Computed values

## La2AsN [Fd-3m, #227]
rVV10 results
remark: doubtful: it includes the strain energy of another functional's geometry
energy relative to the ordered P4/mmm structure: -217.3 meV/atom

## GdZn2SiGe [P4/nmm, #129]
r²SCAN results
remark: doubtful: it includes the strain energy of another functional's geometry
energy relative to the ordered P4/mmm structure: 7.554 meV/atom